r2SCAN meta-GGA gives an interstitial O2 molecule in amorphous InGaZnO4 of low density (5.53 g/cm³) (at a site beside a void where it rests at charge 0 as a triplet O2 molecule, with O bonded to no metal, and O bonded to no metal, Fermi level at the conduction band minimum, against O2 gas) (remark: a learned potential made the glass; not checked against measurements, and a related check on crystals missed; without dispersion; one site in one model) a formation energy (charge 0) of -0.17 eV.

optB88-vdW//rev-vdW-DF2 predicts that the Hf(HBr)(NH) adsorbate on the Hf/N-terminated HfN(100) facet (remark: the same calculation in rev-vdW-DF2 missed its lab check; the program warned about an electronic state; a pose with a barely broken bond is lower; some starts fell apart, so it may be short-lived) has a formation energy (against Hf(s), HBr(g), NH3(g) and H2(g)) of -0.81 eV.

HSE06 hybrid DFT predicts that hydrogen interstitial (H_i) in amorphous In-Zn oxide with In:Zn = 1:1 (mean over 5 sites with 2 Zn around the site, Fermi level at the conduction band minimum, against ½H2) (remark: a learned potential made the glass; not checked against measurements; some of its traps are shallow in r2SCAN, and may ionise in a larger cell) has a formation energy (charge -1, counting only the hydride at -1) of 1.42 eV.

r2SCAN+rVV10//rev-vdW-DF2 predicts that the CH<sub>3</sub>N(CH)CH<sub>3</sub> adsorbate on the Al/Co-terminated CoAl(110) facet (remark: the same calculation in rev-vdW-DF2 missed its lab check; some starts fell apart, so it may be short-lived; the slab's lower magnetic state isn't used) has a formation energy (against CH4(g), NH3(g) and H2(g)) of 2.77 eV.

rev-vdW-DF2 gives adsorbed W(cyclo-CCHCHCHCH) on the (110) facet of tungsten (remark: this method missed its lab check) a formation energy (against W(s), CH4(g) and H2(g)) of 5.21 eV.

HSE06 hybrid DFT predicts that interstitial H in amorphous In-Ga-Zn oxide (In:Ga:Zn = 2:1:2) (mean over 4 sites with 2 In around the site, Fermi level at the conduction band minimum, against ½H2) (remark: a learned potential made the glass; not checked against measurements) has a formation energy (charge -1, counting only the hydride at -1) of 1.04 eV.

r2SCAN+rVV10//rev-vdW-DF2 predicts that P2 adsorbed at the Ni-terminated (100) face of δ-Ni<sub>2</sub>Si, with axes b < a < c (remark: the same calculation in rev-vdW-DF2 missed its lab check) has a formation energy (against PH3(g) and H2(g)) of -2.21 eV.

HSE06 (relaxed in HSE06) gives F_i in a-In-Ga-Zn-O (In:Ga:Zn = 1:3:6) (at a site where it rests at charge -1 as a fluoride ion, with F bonded to Ga at 1.95 Å, Zn at 2.02 Å, Fermi level at the conduction band minimum, against ½F2) (remark: a learned potential made the glass; not checked against measurements; one site in one model) a formation energy (charge -1) of -3.74 eV.